First-principles data

At the TASK level, a-HfO2/a-SiO2 interface with a nearby oxygen vacancy (0.3 Å deep in a-HfO2, measured from interface 1) (remark: one site in one model; shallow levels aren't counted; a lower structure may be missing) shows a stable charge state q at E_F = E_V (amorphous HfO2) of 2 e and a stable charge state at the CBM of amorphous HfO2 of 0.00 e.